DFT results

## Ag3Pd (Pm-3m)
MACE-MPA-0 (machine-learned potential) results
enthalpy of formation: -0.1 eV atom⁻¹